We ran DFT (LDA) on C substituting for Si in Pt5InSi in P4/mmm (1 in 4) and found that its energy of substitution is 5.01 eV.